* ScAl3 in Pm-3m, S_{i}: RPBE (remark: not checked against measurements; a host atom left its site as it relaxed; may not be converged with the cell's size) E_f − E_f,min for S sites, Al-rich limit bounded by zero native defect formation energy 1.62 eV, E_f − E_f,min for S sites, Sc-rich limit bounded by zero native defect formation energy 1.96 eV, formation energy relative to the most stable S site, at the midpoint of the chemical potential range 1.59 eV